Computed values

formula  symmetry  case  theory  remark  work function φ [eV]
La4N2O  -  (11-20)-oriented slab, roughly 9 angstroms thick, using the ordered phase's crystallographic axes, outermost lanthanum atoms replaced by gadolinium  HSEsol  doubtful: this k-mesh is coarse for a metal  2.6
orthorhombic tantalum silicide (Ta2Si)  Pnma  (1 0 0) facet, slab thickness = 10.1 Å  DFT-PBEsol  -  3.8
hexagonal niobium zinc tin carbide (Nb4ZnSnC2)  P-6m2  (11-20) facet, slab thickness = 6.3 Å  hybrid DFT (HSE06)  -  3.7
ZrTi2Nb6  C2/m  (110) surface, 8.3 Å film  DFT (r2SCAN)  -  3.7